Simulation summary

- InAl2P3 (I-4m2): LDA lattice constant a 3.939 Å, lattice constant c 16.70 Å
- WSSe (P-6m2), As-for-S substitution (As(S)), 1 in 8: PBE+D3(BJ) lattice constant a 3.230 Å, lattice constant c 12.31 Å, mean distance from the doped site to its 3 nearest neighbours 2.542 Å, change in volume per atom -0.043 %
- GeBi2Sb2Te7 (P3m1), Pb-for-Sb substitution (Pb(Sb)) (site 2 of 2), 16.7% Pb: rev-vdW-DF2 lattice constant a 4.339 Å, mean distance from the doped site to its 6 nearest neighbours 3.216 Å, change in volume per atom -0.297 %
- ZrSn3S3Se5 (Pm): PBE+D3(BJ) lattice constant a 6.561 Å, lattice constant b 3.750 Å, lattice constant c 11.91 Å
- CdZnTe2 (R3m), I-for-Te substitution (I(Te)) (next to 1 Cd and 3 Zn), 25% I: r²SCAN lattice constant a 4.614 Å, lattice constant c 44.40 Å, mean distance from the doped site to its 4 nearest neighbours 2.888 Å, change in volume per atom 7.120 %
- Hf3Zr2N5 (Immm): r²SCAN lattice constant a 3.208 Å, lattice constant b 4.541 Å, lattice constant c 16.09 Å
- KLaTi2O6 (I-42m): PBE lattice constant a 5.534 Å, lattice constant c 7.939 Å, density 5.050 g/cm³, mean distance to the nearest neighbour 2.104 Å, shortest distance between two atoms 1.980 Å
- InGa3Se3S (P3m1), As-for-Se substitution (As(Se)) (site 1 of 3), 1 in 12: PBE+D3(BJ) lattice constant a 3.816 Å, lattice constant c 15.57 Å, mean distance from the doped site to its 3 nearest neighbours 2.427 Å, change in volume per atom -1.114 %